Calculations on Ge3N4 in I-43d with HSE06@PBE yield a calculated direct band gap of 3.376 eV.

With PET-OMAD-S+D3(BJ) (machine-learned potential), we obtain for MgZn2S2Se in P3m1 (-3% biaxial strain in the (0001) plane) a strain energy E_s of 15.55 meV atom⁻¹ and an average in-plane stress (tensile positive) of -4.108 GPa.